Computed values

According to r2SCAN+rVV10, Fe3Pt2Al (space group Cmmm) has a magnetic moment of 1.53 μB per atom.
At the at 0 K, the Pockels tensor level, Y2Ti3O9 (space group P2_1/m) shows a largest clamped Pockels coefficient r of 0.00 pm/V, a largest clamped n³r over the permittivity along the field of 0.00 pm/V and a clamped n³r in the best direction of 0.0 pm/V.
At the DFT-HSE06 level, Pb2ScSbO6 (space group R3) shows a computed band gap of 4.19 eV.
According to r2SCAN+rVV10, RbBa4Bi3O (space group I4/mcm) has a formation energy of -1.48 eV per atom.
According to DFT-HSE06, Ge2PoI2 (space group R3m) has a computed band gap of 1.00 eV.
According to DFT-r2SCAN, CsClF2 (space group P4/mmm) has a formation energy of -1.81 eV per atom.
At the DFT-r2SCAN level, Ca2LaPd2 (space group R-3) shows a Fermi velocity of 2.37 10⁵ m/s.
According to r2SCAN+rVV10, Ba2NH (space group P-3m1) has a magnetic moment of 0.00 μB per atom.
According to r2SCAN, of the electrons alone, at long wavelengths, NaLiO (space group P6_3/mmc) has a refractive index of 1.664 and a birefringence of 0.147.
According to r2SCAN+rVV10 with independent particles and HSE06's gap, at 589 nm, La4Ge3S12 (space group R3c) has a birefringence at 589 nm, if that lies below the direct gap of 0.004 and a refractive index at 589 nm, if that lies below the direct gap of 2.67.
At the DFT-r2SCAN level, BaSmCo2O5 (space group Pmmm) shows a volume of 12.9 Å³ per atom.
At the DFT-PBEsol level, CaSn (space group Cmmm) (wavelength: 555, thickness: 10) shows a least plasma energy over polarisations of 2.91 eV, a ratio of the second-greatest to the greatest of the three principal plasma energies of 0.80, a reflectance at 555 nm of 50 %, a plasmonic quality −ε1/ε2 at 555 nm of 0.10, a lightness L* of 77 and a redness a* of 3.